Computed values

Crystal & Symmetry & Case & Method & Remark & Formation energy from the elements [eV/atom] & experiment \\
\hline
PbMoHf₂ & P4/mmm, tetragonal & - & revTPSS & - & -0.12 & - \\
Nb₂MgC & R3m, rhombohedral & - & WC & - & -0.33 & - \\
V8Al & Immm & - & SevenNet-0 (machine-learned potential) & - & -0.05 & - \\
C₃H₅AuFN & P2₁/m, monoclinic & - & rVV10 & - & -0.25 & - \\
Ti₂NaO₄ & Pnma, orthorhombic & - & vdW-DF2 & - & -3.11 & - \\
WSnO₅ & C2, monoclinic & - & PBEsol & - & -1.92 & - \\
Sc₂Tl₂As₂O & I4/mmm, tetragonal & - & r²SCAN+rVV10 & - & -1.39 & - \\
SnCo₂Mg & P4/mmm, tetragonal & - & r2SCAN & - & 0.13 & - \\
RuNiLaSi₂ & P4/nmm, tetragonal & - & PBEsol & - & -0.85 & - \\
CuZrP2 & P4/nmm & - & PBEsol & - & -0.87 & - \\
RhFeLa₂O₆ & R-3, rhombohedral & - & SOGGA & - & -2.32 & - \\
Bi₂TiHf₃As₂ & P-6m2, hexagonal & - & vdW-DF3-opt1 & doubtful: it includes the strain energy of another functional's geometry & -0.66 & - \\
Nb₂TaSiC₄ & P3m1, trigonal & P3m1-ordered, unlike-pair fraction 30% & PBEsol & - & 0.08 & - \\
Pt₂Co₄TaTi & Pmm2, orthorhombic & - & r2SCAN & doubtful & -0.39 & - \\
CdAl₂O₄ (cadmium aluminate) & P2₁/m, monoclinic & - & HSE06 & - & -2.56 & CdAl2O4 (cubic): formation enthalpy = -1916.9 kJ/mol (298 K) \\
InB3N2As2 & Pmm2 & - & PET-OMat-S (machine-learned potential) & doubtful: it includes the strain energy of another functional's geometry & 0.38 & - \\
NiPd₄Mg₅ & P4/mmm, tetragonal & - & PBEsol & - & -0.58 & - \\
Ni₂PtFeCr₂ & P4mm, tetragonal & - & MACE-MPA-0 (machine-learned potential) & - & 0.01 & - \\
Sn₂CoCu₄S₇ & C2, monoclinic & - & mBEEF & not the ground state; doubtful: it includes the strain energy of another functional's geometry & -0.39 & - \\
TiMn₂NiO₆ & R3, rhombohedral & - & r²SCAN-L & doubtful: it includes the strain energy of another functional's geometry & -2.14 & - \\
Sn₂ZrS₂Te₂Se₂ & C2/m, monoclinic & - & r²SCAN+D3(BJ) & doubtful: it includes the strain energy of another functional's geometry & -0.67 & - \\
CuPdAu7 & P-31m & - & AM05 & doubtful: it includes the strain energy of another functional's geometry & -0.02 & - \\
HfAgF6 & Fm-3m & - & r²SCAN-L & - & -2.86 & - \\
La4SbP2S & P2/m & - & optB88-vdW & doubtful: it includes the strain energy of another functional's geometry & -1.76 & - \\